Simulation summary

According to DFT (r2SCAN), Mn6Hg2S7Se (space group #156) (remark: not the ground state) has a largest local magnetic moment (spin contribution) of 4.480 μ_B.
At the rev-vdW-DF2 level, HfZr2S5Te (space group P1) (+2% biaxial strain in the (001) plane) (remark: doubtful) shows a conduction-band effective mass of 0.68 m₀.
At the hybrid DFT (HSE06) level, BiInCuNi3 (space group #187) shows a frequency of the lowest Γ-point optical mode (negative values denote imaginary frequencies) of -36.68 1/cm.
At the hybrid DFT (HSE06) level, AlB4N5 (space group #44) shows a calculated band gap of 4.69 eV.
According to DFT (PBEsol), Zn2SrO3 (space group #71) has a formation enthalpy of -1.89 eV/atom.
According to PET-OMat-S (machine-learned potential), Co3Pd (space group P-6m2) (remark: without LO-TO splitting) has a top zone-centre optical mode of 279 1/cm.
According to DFT (PBEsol), Ga5CoFe4 (space group #123) has an average volume per atom of 11.6 Å3/atom.
According to DFT (PBEsol), AgCuAu3Sn3 (space group P3m1) has an average volume per atom of 20.7 Å3/atom.
According to rev-vdW-DF2, Sc4Se3Te3 (space group R-3m) (+0.75% biaxial strain in the (0001) plane) has an average volume per atom of 26.9 Å3/atom.
According to PET-MAD-S 1.6 (machine-learned potential), BaTiO3 (barium titanate) (space group #221) (fixed BaTaO3 cell) has a shear modulus (VRH average) of 93.44 GPa, an isotropic Young's modulus in the Voigt–Reuss–Hill (VRH) scheme of 226.0 GPa, an elastic modulus C11 of 226.4 GPa, an elastic modulus C12 of 81.28 GPa, an elastic modulus C44 of 110.7 GPa and a Poisson's ratio (Hill) of 0.209. When unstrained BaTiO3 (P4mm) is measured, the Poisson's ratio is 0.325 (298 K). When unstrained BaTiO3 (cubic, Pm-3m) is measured, the Young's modulus is 120 GPa (ceramic, above Tc), the C11 is 214 GPa, the C12 is 140 GPa and the C44 is 119 GPa. When unstrained BaTiO3 (tetragonal, P4mm) is measured, the shear modulus is 67 GPa (293 K, polycrystal average from single-crystal data).
According to hybrid DFT (HSE06), TaHfScO6 (space group #163) ((0001) in-plane biaxial strain of -1.5%) has an average volume per atom of 11.9 Å3/atom.
At the DFT (r2SCAN) level, Pb4Ni3 (space group #166) shows an average volume per atom of 20.6 Å3/atom.
According to DFT (PBEsol), SnCuAu2 (space group #225) (P = 4 GPa) has a D(E) averaged from about 0.2 eV below to about 0.2 eV above EF of 0.261 states/eV per atom and a ⟨vF⟩ of 9.657 10⁵ m/s.
According to hybrid DFT (HSE06), CuCo8 (space group #139) (remark: doubtful: it relaxed to a cell whose proportions differ from the given one's by over 8%) has a calculated band gap of 0.00 eV.
At the DFT-LDA level, TiS (titanium monosulfide) (space group #187) (P = 16 GPa) shows a D(E) averaged from about 0.2 eV below to about 0.2 eV above EF of 0.157 states/eV per atom and a ⟨vF⟩ of 2.398 10⁵ m/s.
According to DFT (PBEsol), V2TiWO8 (space group #8) has an average volume per atom of 11.9 Å3/atom.
According to HSE06+D3(BJ), SiS (silicon monosulfide) (space group #36) (uniaxially strained by +2.25% along [100]) has an average volume per atom of 21.5 Å3/atom.
At the DFT (r2SCAN) level, AlPt2Mg (space group #123) (uniaxially strained by +1% along [001]) shows a mean ε_trans of -0.342 %.
At the DFT (r2SCAN) level, InNb3O9 (space group #183) (fixed W3InO9 cell) shows a mean distance to the closest neighbouring atom of 1.960 Å and a mean bond length between the Nb site and its 6 nearest neighbours of 1.956 Å.
According to DFT (r2SCAN), Pb2Sn2HgS5 (space group Cm) (+1.5% biaxial strain in the (001) plane, other dimensions held) (remark: doubtful) has a mh* (harmonic average over directions) of 0.382 m₀.
At the DFT (r2SCAN) level, Cd2GaZr5 (space group #140) shows a crystal density of 7.263 g/cm³, a mean distance to the closest neighbouring atom of 2.856 Å, a unit-cell parameter a of 11.24 Å, a lattice constant c of 5.434 Å and a mean bond length between the Cd site and its 10 nearest neighbours of 3.073 Å.
According to hybrid DFT (HSE06), PtZrHfS6 (space group #8) has a calculated band gap of 1.88 eV.
According to SevenNet-0 (machine-learned potential), AlCr8 (space group #12) has a shear modulus (VRH average) of 45.37 GPa, an isotropic Young's modulus in the Voigt–Reuss–Hill (VRH) scheme of 126.3 GPa, a Poisson's ratio (Hill) of 0.392, an isotropic aggregate VP of 6.131 km s⁻¹, a shear sound speed (polycrystalline) of 2.584 km s⁻¹ and a Debye temperature from elastic constants of 379.7 K.
At the HISS level, C8H26Ga2N4 (space group P-1) shows a calculated direct gap Eg,dir of 5.564 eV.